DFT results

Crystal	Space group	Case	Method	Volume [Å³ per atom]
tetragonal lanthanum hafnium rhodium germanide (La2HfRh4Ge3)	P-4m2, No. 115	-	PET-MAD-S 1.6 (machine-learned potential)	19
hexagonal tungsten tin sulfide (WSnS4)	P-6m2, No. 187	-	r²SCAN+D3(BJ)	20
orthorhombic cadmium lead arsenide (CdPbAs2)	Ama2, No. 40	-	r²SCAN	30
rhombohedral ScInGaAlSe6	R3, No. 146	-	r²SCAN	24
orthorhombic C2H6Cl5TaSe	Cmc21, No. 36	-	r²SCAN+D3(BJ)	17
tetragonal intermetallic Rh3Ni3Ru2Al8	P4/mmm, No. 123	+0.5% (001) biaxial strain	HSE	13
orthorhombic Ba5Se2S2Te	Immm, No. 71	-	r²SCAN	37
trigonal zirconium tin sulfide (ZrSn2S6)	P-31m, No. 162	-	rev-vdW-DF2	23
Sr2CaPBi	P4/mmm	at 6 GPa	SOGGA	30
orthorhombic Na4Si3Ge	Pmm2, No. 25	-0.5% (010) biaxial strain	GGA-PBEsol	24
tetragonal lanthanum indium oxide (La4In2O)	I4/mmm, No. 139	-	MACE-MPA-0 (machine-learned potential)	29
rhombohedral tungsten gallium carbide (W2GaC)	R3m, No. 160	-	HSE	13